Computed values

| compound | system | functional | remark | E_removal (easiest site found, any ligands from the surface) [eV] |
|---|---|---|---|---|
| surface formed by adsorbing H atoms on bare amorphous InGaZnO4 at an areal density of 12.0 nm⁻² | removal of one surface atom as H2O(g), surface unit cell of 1.16 nm² | HSE06//r2SCAN+rVV10 | not checked against measurements; a rebuilt layer, which a real surface needn't reach; an upper bound; one patch of a glass that a learned potential made | 1.02 |
| H-passivated Si(111) (one H per top Si atom) in which 5.2 H/nm² have been swapped for F | removal of one surface atom as SiF2(g), surface unit cell of 1.15 nm² | HSE06//r2SCAN+rVV10 | not checked against measurements; an upper bound | 5.27 |
| initially pristine α-quartz SiO2(0001) siloxane surface in which 7.0 oxygen atoms per nm² have each been exchanged for 2 Cl | removal of one surface atom as SiCl4(g), surface unit cell of 1.44 nm² | r2SCAN+rVV10 | not checked against measurements; a rebuilt layer, which a real surface needn't reach; an upper bound | 3.67 |
| TiN(100), bare before modification, with each of 5.6 N per nm² replaced by 3 Cl | removal of one surface atom as TiCl4(g), surface unit cell of 0.71 nm² | rev-vdW-DF2//r2SCAN+rVV10 | not checked against measurements; a rebuilt layer, which a real surface needn't reach; an upper bound | 2.16 |